Computed values

compound	space group	method	remark	electron effective mass m* [m_e]
Zn2CuBS4	I-4	mBJ	-	0.31
BiAgRb2	Cmcm	r2SCAN+SOC	-	0.18
PbB2Se3S	C2	DFT (LDA)	-	0.30
CaRbCsBr4	I4mm	DFT (r2SCAN)	-	0.39
Li5PS	P4/mmm	vdW-DF-cx	-	0.51
BaGa2Te4	Cccm	DFT (r2SCAN)	-	0.27
SrBaNaO6I	R3	DFT-PBEsol	-	0.63
Sr4SeTe3	Cmmm	DFT (LDA)	doubtful	0.32
K2InI5	C2	r2SCAN+D4	-	0.54
ZnInF3	Pm-3m	DFT (r2SCAN)	-	0.47
MgGa4As4Se	R3m	DFT (r2SCAN)	-	0.07
Na2InYI6	R3	DFT (r2SCAN)	-	1.04
SnPb2SSe2	P-3m1	mBJ	doubtful	0.18
OsScNaH6	F-43m	DFT (LDA)	-	0.85
Al6OsFe2Ti2Hf	Cm	DFT-PBEsol	doubtful	3.15
ordered Sc0.5In0.25Al0.25N	R-3m	MS1	-	0.55